Simulation summary

(100) crystal plane of beta-phase ZrF4, as a surface, ligand transfer F* + Ga(CH3)3 → CH3* + GaF(CH3)2, which hands CH3 to a top Zr atom (originally bonded to 6 F), A = 1.54 nm² per surface cell
functional: r2SCAN+rVV10
bond length of the newly formed C–Zr bond in the product state: 2.17 Å